DFT results

crystal; symmetry; system; theory; remark; result
CoPt2O6; P-31m, no. 162; at a temperature of 600 K; r2SCAN+U; -; "cubic force at classical thermal amplitudes (% of harmonic) 18; percentage share of four-phonon interactions in the scattering of heat-conducting phonons 11; 100 × κ_C/(κ_P + κ_C) 3"
ordered W0.5Mo0.5Se0.5S1.5; P-6m2, no. 187; -; r2SCAN and r2SCAN+rVV10; -; "n (E ⊥ c) 3.792; refractive index n_c (E ∥ c) 2.412"
SrPdRuO6; P312, no. 149; -; r2SCAN; "has imaginary modes; may be too low, without LO-TO splitting"; highest lattice vibrational frequency 682 1/cm
wurtzite CdS; -; -; r2SCAN+rVV10 and r2SCAN; -; "largest longitudinal component of the piezoelectric stress tensor in any direction 0.50 C/m²; maximum d_33 over all directions 11.3 pC/N; highest shear-mode piezoelectric charge coefficient 16.7 pC/N; unsigned hydrostatic piezo coefficient d_h 0.3 pC/N; piezoelectric voltage constant g_33 maximized over crystal orientation 126 mV m/N; (k_t²)_max 3.2 %"
Ca2TeO5; C2/c, no. 15; at a temperature of 300 K; r2SCAN; -; "a-axis lattice thermal conductivity of a single 100 nm grain 3.2 W/m-K; single-grain lattice thermal conductivity κ_l (b axis, 100 nm grain) 3.3 W/m-K; phonon thermal conductivity in the c direction inside one 100 nm grain 4.6 W/m-K"
KMgBi; P4/nmm, no. 129; -; r2SCAN+rVV10; -; "phonon free energy at 50 K 22 meV atom⁻¹; phonon free energy at 100 K 15 meV atom⁻¹; phonon free energy at 200 K -11 meV atom⁻¹; phonon free energy at 298 K -50 meV atom⁻¹; phonon free energy at 600 K -210 meV atom⁻¹; phonon free energy at 1000 K -484 meV atom⁻¹"
MgO; P63/mmc; at 600 K; r2SCAN; -; "median heat-carrier MFP 5.5 nm; median heat-carrier speed 4.7 km s⁻¹; median relaxation time of heat-carrying phonons 1.1 ps"
Ca2CuO2F2; I4/mmm, no. 139; -; r2SCAN; -; "mean Ca on-site force constant 126 N/m; mean Cu on-site force constant 244 N/m; mean O on-site force constant 152 N/m; mean F on-site force constant 88 N/m"